First-principles data

At the DFT-r2SCAN level, ordered CsI₁.₅Br₀.₅ in Cm (remark: doubtful) shows a directional harmonic mean hole mass ⟨1/m_h*⟩⁻¹ of 0.818 mₑ.
According to HLE16, B₄P₃As in I4̄2m has a directional harmonic mean hole mass ⟨1/m_h*⟩⁻¹ of 0.282 mₑ.